Calculated properties

compound	symmetry	case	method	result
W₂GeSiO₈	C2/m, monoclinic	-	PET-MAD-S 1.6 (machine-learned potential)	shear modulus (VRH average) 161.6 GPa; E_Hill 407.0 GPa; isotropic Poisson ratio (VRH) 0.259; longitudinal wave velocity of the polycrystalline aggregate 7.661 km/s; polycrystalline transverse sound velocity 4.368 km/s; θ_D from elastic constants 676.7 K
InGaAlN3	Cm	+2% uniaxial strain along [100]	DFT-PBE	mean atomic volume 12.8 Å³ per atom
Ga3AlN4	P3m1	+1% biaxial strain in the (10-10) plane	DFT-PBEsol	m_e* 0.20 m_e
AlGaP₂	P3m1, trigonal	-	DFT (LDA)	mean atomic volume 19.9 Å³ per atom
Al₂ZnCGe	P3m1, trigonal	under 4 GPa	rSCAN	calculated E_g 0.00 eV
Zn₂PBr	R3m, rhombohedral	-1% equibiaxial strain in (0001)	PBE+D3(BJ)	elastic strain energy 2.139 meV per atom; average in-plane stress (tensile positive) -1.466 GPa
SrMgSe2	R-3m	+1.5% biaxial strain in the (0001) plane	HSE06@PBE	calculated lowest direct band-gap energy E_dir 3.096 eV
CdSc	Pm3̄m, cubic	at the lattice parameters of AuCd	DFT (r2SCAN)	density of states within about 0.2 eV of the Fermi energy 0.916 states/eV per atom; average Fermi velocity 3.585 10⁵ m/s